DFT results

When monoclinic ULiCl6 (No. 5) is calculated with r2SCAN+rVV10, the cell volume per atom is 26 Å³/atom.

We ran r2SCAN+U on trigonal HfMn2Sr3O9 (No. 164) and found that its calculated band gap is 2.0 eV.

We ran DFT (r2SCAN) on BaH6F8 (P-62c) and found that its distance to the convex hull is 0.0 meV/atom, its E_coh per atom is 3.76 eV atom⁻¹ and its crystal density is 3.00 g/cm³.

When orthorhombic Nb3P2 (No. 62) is calculated with DFT (r2SCAN), the cell volume per atom is 16 Å³/atom.

We ran DFT (r2SCAN) on tetragonal Pt2Pd4La2Si (No. 139) and found that its small-sphere absorption in water over the 400–700 nm range is 16 μm²/μm³ and its small-sphere absorption in water over the 700–1350 nm range is 5.5 μm²/μm³.

We ran r2SCAN+rVV10 on monoclinic C8H14O4 (No. 14) and found that its n-type DOS effective mass is 8.9 mₑ, its effective density of states in the conduction band at room temperature is 6.7e+20 cm⁻³, its energy difference between the first and second conduction bands is 0.00 eV, its hole mass is 3.6 mₑ, its DOS effective mass m*_DOS (holes) is 14 mₑ and its valence band effective density of states Nv at room temperature is 1.3e+21 cm⁻³.

We ran DFT (r2SCAN) on hexagonal Sn3Pt2RuLa3 (No. 189) and found that its C11 is 145 GPa, its C12 is 66.9 GPa, its C13 is 81.5 GPa, its C33 is 168 GPa and its C44 is 47.0 GPa.

When orthorhombic CuSc3S (No. 63) is calculated with DFT (r2SCAN), the Sc–S nearest-neighbor distance is 2.52 Å and the Sc–Cu nearest-neighbor distance is 2.67 Å.

When Li3UN3 (Pm-3m) is calculated with DFT (r2SCAN), the mean Bader atomic volume of lithium is 3.6 Å³, the mean Bader atomic volume of uranium is 14.8 Å³ and the mean Bader atomic volume of nitrogen is 19.1 Å³.

When Dy(NO3)3 (P21/c) is calculated with r2SCAN+rVV10, the shear modulus G is 15.8 GPa, the tensile modulus is 40.1 GPa, the lateral contraction ratio ν is 0.27, the crystal density is 3.68 g/cm³, the incompressibility K is 26.0 GPa and the universal elastic anisotropy (AU) is 1.6.

We ran DFT (r2SCAN) on monoclinic Zn11MnHf (No. 12) and found that its shortest Zn–Zn distance is 2.51 Å, its Mn–Zn nearest-neighbor distance is 2.54 Å and its Hf–Zn nearest-neighbor distance is 3.00 Å.

We ran r2SCAN+rVV10 on orthorhombic C2H6O2 (No. 19) and found that its me* is 1.50 mₑ.

When bayerite Al(OH)3 (P21/c) is calculated with r2SCAN+rVV10, the C46 is -9.6 GPa.

We ran r2SCAN+rVV10 on monoclinic PtY4Te2S (No. 10) and found that its C44 is 48.8 GPa, its C55 is 44.5 GPa, its C66 is 38.2 GPa, its C15 is -14.9 GPa, its C25 is 19.9 GPa and its C35 is -0.6 GPa.

When C7H6Cu2I2N2 (P21/c) is calculated with hybrid DFT (HSE06), the calculated band gap is 3.6 eV.

We ran DFT (r2SCAN) on AuAsO4 (C2/c) and found that its mean Bader atomic volume of gold is 19.5 Å³, its mean Bader atomic volume of arsenic is 7.6 Å³ and its mean Bader atomic volume of oxygen is 15.7 Å³.